At the GGA-PBEsol level, tetragonal NbTa2K3O9 (#123) (under +6.75% shear between [100] and [001]) shows an electron effective mass m* of 0.40 mₑ.
At the DFT-LDA level, monoclinic Al2Ga2SiO8 (#8) (biaxially strained by -0.75% in the (001) plane) shows an electron effective mass m* of 0.38 mₑ.
According to DFT-LDA, trigonal Ge2Y2Te5 (#164) has an electron effective mass m* of 1.04 mₑ.
According to GGA-PBEsol, monoclinic CdCsI2Br (#5) has an electron effective mass m* of 0.40 mₑ.
At the mBJ level, triclinic Sn3Si2GeSe12 (#1) (remark: doubtful) shows an electron effective mass m* of 1.16 mₑ.
At the revPBE level, tetragonal NbInBa2O6 (#123) (+3% biaxial strain in (001), no Poisson relaxation) shows an electron effective mass m* of 0.47 mₑ.
At the GGA-PBE level, monoclinic ordered Sc0.5Al0.5N (#12) (biaxially strained by -0.8% in the (010) plane) shows an electron effective mass m* of 0.35 mₑ.
According to PW91, TiNiSi (F-43m) has an electron effective mass m* of 0.90 mₑ.
According to PBE+D3(BJ), tetragonal ZrCdO2Br2 (#99) (1 GPa) has an electron effective mass m* of 0.39 mₑ.
According to DFT-LDA, HfPtS4 (P2/m) has an electron effective mass m* of 0.43 mₑ.
According to GGA-PBE, rhombohedral Al3Ga2P3As2 (#160) (biaxially strained by -1.5% in the (0001) plane) has an electron effective mass m* of 0.36 mₑ.
According to BLYP, tetragonal Ti2CaSrO6 (#121) (biaxially strained by -2.4% in the (001) plane) (remark: doubtful) has an electron effective mass m* of 0.90 mₑ.
According to GGA-PBEsol, a sheet of WSeTe (-1% biaxial strain in its plane) has an electron effective mass m* of 0.51 mₑ.
At the r2SCAN meta-GGA level, monoclinic Al2SiGeO7 (#8) shows an electron effective mass m* of 0.46 mₑ.
At the PBE+D3 level, monoclinic GeSi2N4 (#6) (biaxially strained by -3% in the (100) plane) (remark: doubtful) shows an electron effective mass m* of 0.63 mₑ.
According to r2SCAN meta-GGA, trigonal BiGaO4 (#152) (biaxially strained by +1.5% in the (0001) plane) has an electron effective mass m* of 0.44 mₑ.
According to r2SCAN meta-GGA, cubic RbCs2AsBr6 (#225) (biaxially strained by +1.5% in the (001) plane) has an electron effective mass m* of 0.54 mₑ.
At the r2SCAN meta-GGA level, rhombohedral LuScO3 (#167) shows an electron effective mass m* of 0.70 mₑ.
At the GGA-PBE level, GaAlAs2 (P3m1) (+1.5% biaxial strain in the (0001) plane) shows an electron effective mass m* of 0.07 mₑ.
According to r²SCAN+D3(BJ), rhombohedral Al6GaN7 (#160) (biaxially strained by +1.5% in the (0001) plane) has an electron effective mass m* of 0.39 mₑ.
According to r2SCAN meta-GGA, monoclinic GaScSi2O7 (#5) has an electron effective mass m* of 0.78 mₑ.
According to revPBE, tetragonal PdSrF4 (#140) has an electron effective mass m* of 1.97 mₑ.
According to GGA-PBEsol, tetragonal ZnP4 (#92) (uniaxial strain ∥ [100]: +2.4%) (remark: doubtful) has an electron effective mass m* of 0.54 mₑ.
At the GGA-PBE level, tetragonal TiHfPb2O6 (#123) (remark: doubtful) shows an electron effective mass m* of 0.74 mₑ.
According to DFT-LDA, monoclinic MoWS2Te2 (#8) (biaxially strained by -0.75% in the (100) plane) (remark: doubtful) has an electron effective mass m* of 0.56 mₑ.
At the DFT-LDA level, tetragonal H2O (#102) shows an electron effective mass m* of 0.42 mₑ.
According to GGA-PBE, tetragonal SnHfSrBaO6 (#85) has an electron effective mass m* of 0.37 mₑ.
At the GFN1-xTB (tight binding) level, tetragonal GeSi2 (#119) (uniaxial strain ∥ [001]: +1%) shows an electron effective mass m* of 0.33 mₑ.
According to revPBE, trigonal ScLaO3 (#156) (2 GPa) has an electron effective mass m* of 1.03 mₑ.
According to vdW-DF-cx, orthorhombic Li4SiO4 (#63) has an electron effective mass m* of 0.60 mₑ.
According to GGA-PBEsol, orthorhombic ZrGeO4 (#65) has an electron effective mass m* of 0.37 mₑ.
According to GGA-PBEsol, Li2TaNbO6 (R3) (-0.75% biaxial strain in the (11-20) plane) has an electron effective mass m* of 1.11 mₑ.